DFT results

compound  space group  method  result
C26H20N2O2S4  P-1  r2SCAN+rVV10  formation energy -0.08 eV per atom
TlTmS2  R-3m  r2SCAN+rVV10  number of electrons in occupied 6s states per Tl atom 1.9; centroid of the occupied Tl 6s PDOS (E_VBM = 0) -4.67 eV; number of electrons in occupied 6p states per Tl atom 0.9; number of electrons in occupied 5d states per Tm atom 1.8; number of electrons in occupied 3p states per S atom 4.7; centroid of the occupied S 3p PDOS (E_VBM = 0) -2.70 eV
half-Heusler LiGaSi  -  HSE06  calculated minimum direct energy gap 2.14 eV; calculated E_gap with SO coupling 0.52 eV
monoclinic MgTa2(P2O7)3  P21/c  r²SCAN  formation energy -2.62 eV per atom
monoclinic CsGa2P5O16  Pc  r²SCAN  C44 36.2 GPa; C55 37.5 GPa; C66 40.1 GPa; C15 -3.2 GPa; C25 -11.4 GPa; C35 -14.8 GPa
C18H18CuN8O16  P-1  r2SCAN+rVV10  electron band mass 24.00 m_e
Cu3Ga3Te4Se2  Cc  r2SCAN+rVV10  electron effective mass mn* (density of states) 0.086 m_e; effective conduction band density of states (300 K) 6.3e+17 cm⁻³; CB1–CB2 separation 0.49 eV; mh 0.51 m_e; hole DOS mass mdh 0.82 m_e; Nv at 300 K 1.8e+19 cm⁻³
tetragonal Ti2CrPd9  P4/mmm  r²SCAN  calculated VBM–CBM gap 0.00 eV
tetragonal IrPtIn2  P4/mmm  r²SCAN  number of electrons in occupied 5p states per In atom 2.1; centre of gravity of the occupied In 5p states with respect to the Fermi energy -4.79 eV
Rb2NaHgF6  I4/mmm  r²SCAN  E_above_hull 0.0 meV atom⁻¹; E_coh 3.18 eV per atom; calculated density 4.99 g cm⁻³; spin-orbit-corrected formation energy per atom -2.357 eV per atom
trigonal CrTeI  P3m1  r2SCAN+rVV10 shifted to the HSE06 gap  calculated absorption onset energy minus bandgap 0.78 eV; photon energy at which the direct absorption coefficient reaches 10 μm⁻¹ 1.87 eV; direct absorption coefficient at 589 nm 19 per μm; ideal solar cell efficiency for a 0.5 μm thick absorber with direct absorption only 12.5 %
monoclinic La8Mg2In  C2/m  r²SCAN  minimum La–Mg interatomic distance 3.35 Å; minimum La–In interatomic distance 3.39 Å
orthorhombic VCr2Si  Ama2  r²SCAN  C44 164 GPa; C55 144 GPa; C66 145 GPa
tetragonal Y2CoRhB2N2  P-4m2  r²SCAN  reflectance at 450 nm 37 %; reflectance at 550 nm 37 %; reflectance at 633 nm 43 %; reflectance at 650 nm 45 %
tetragonal YSbS  I4/mmm  r²SCAN  avg. Im ε_inter for λ from 800 to 2500 nm 4.8
Li2IrCl6  R-3  r2SCAN+rVV10  C15 1.7 GPa
monoclinic RbTl2F8  C2/m  r²SCAN  calculated VBM–CBM gap 1.47 eV
tetragonal Sr2Pd4Ge3Bi  P-4m2  r²SCAN  volume 21.2 Å3/atom
monoclinic LiVTe2  C2/m  r²SCAN  interband contribution to ε2 at 3 eV 8.2; interband contribution to ε2 at 5 eV 6.2
Sr3CaF8  I4/mmm  r2SCAN shifted to the HSE06 gap  photon energy at which the direct absorption coefficient reaches 1 μm⁻¹ 9.20 eV; calculated absorption onset energy minus bandgap 0.15 eV; photon energy at which the direct absorption coefficient reaches 10 μm⁻¹ 9.75 eV; direct absorption coefficient at 589 nm 0.00 per μm; ideal solar cell efficiency for a 0.5 μm thick absorber with direct absorption only 0.0 %
BiMnPaO6  P312  r2SCAN+U shifted to the HSE06 gap  real part of the refractive index at 589 nm with the electric field perpendicular to c 2.77; n (E ∥ c, λ = 589 nm) 2.78
PdH2S4O14  P21/c  r2SCAN+rVV10  electron effective mass at 15° from the c axis 31 m_e; electron effective mass along [010] 42 m_e
Mn2CrO6  P-31m  r2SCAN+U  lightness in the CIE L*a*b* color space 56; a* 1; yellowness (b*) -7; CIE 1976 a,b chroma 7
tetragonal DyRu4B4  I41/acd  r²SCAN  N(EF) 0.77 per eV per atom